With r²SCAN on HSE06 geometries, we obtain for a vacancy of Zn next to interstitial H in InGaZnO4 in P2/m (Ga and Zn ordered in rows, charge 0, spin 1/2, about C1 symmetry, nucleus: Ga with 5 O at 1.87 to 2.11 Å, 1.89 Å from the atom with the most spin) (remark: this charge is never the stable one; the isotropic part lacks core polarization; in a test radical the isotropic part was over 25% off the all-electron value) an isotropic hyperfine parameter a(⁶⁹Ga) of -92.4 MHz and a dipolar hyperfine coupling T(⁶⁹Ga) (A∥ = A_iso + 2T) of -1.08 MHz.